First-principles data

SevenNet-l3i5 (machine-learned potential) run on trigonal Ga3 In1 Sb2 [P-3m1, no. 164] (remark: doubtful: the cell and its end members may not have kept one structure) finished: mixing enthalpy with respect to P63/mmc In2Sb and P63/mmc Ga2Sb = 7.165 meV/atom